First-principles data

La<sub>2</sub>RhIn<sub>8</sub> in Cmmm, no. 65, Hg on the In site (HgIn) (site 1 of 3), 1 in 24 by PBEsol => DOS within ~0.4 eV of E<sub>F</sub> 0.417 states/eV per atom
NbO<sub>2</sub> in Cmcm, no. 63 by optB88-vdW => calculated band gap E<sub>g</sub> 0.0 eV [observed: NbO2 (I41/a): band gap 0.88 eV]
BaBiO<sub>3</sub> in P-1, no. 2, Te on the Bi site (TeBi) (site 2 of 2), 1 in 6 by PET-OMAD-S (machine-learned potential) => substitutional energy -0.2 eV
ZrAgInSn in Pmmm, no. 47 by LDA (remark: doubtful: it includes the strain energy of another functional's geometry) => mixing energy relative to ZrAgIn<sub>2</sub> and ZrAgSn<sub>2</sub> in the P4/mmm structure -19.73 meV atom⁻¹